DFT results

formula, space group, system, theory, remark, result
β-Si3N4(0001) with 6.0 NH2 and 6.0 NH per nm², -, "reaction N-SiH2I* + H → N-SiH2* + HI (ligand's removal by a hydrogen atom; following N-H* + SiH2I2 → N-SiH2I* + HI; the grafted Si is bonded to one NH of the surface), 1.50 nm² cell", RPBE//r2SCAN+rVV10, not checked against measurements; no other adsorption site was searched, adsorption energy prior to reaction (negative values indicate binding) 0.12 eV
the reaction CpH* → (Cp)* + H* on Ni-terminated δ-Ni2Si(100) (axes b < a < c), -, -, rev-vdW-DF2, not checked against measurements, "energy change of the surface reaction, each species adsorbed on its own 0.37 eV"
diamond cubic Si, Fd3̄m, "N_{Si}–Oᵢ pair, lowest formation energy configuration for each q", HSE, -, lowest principal elastic dipole moment at charge 0 (positive sign: defect expands the lattice) -14.9 eV; second-largest principal component of the elastic dipole tensor for charge state 0 (positive if the defect expands the lattice) -5.2 eV; largest eigenvalue of the defect force-dipole tensor at charge 0 (positive when the defect expands the lattice) 7.1 eV
polar Pca2₁ phase of ZrO₂ with 6.25 cat.% Al and compensating vacancies on 1.56% of O sites, -, "(001) growth plane, +2% biaxial strain, disorder represented by a single quasi-random Zr₃₀Al₂O₆₃ supercell", DFT-LDA, not checked against measurements; the polar phase is strongly distorted, unit-cell parameter a 5.293 Å; lattice parameter b 5.100 Å; unit-cell parameter c 4.957 Å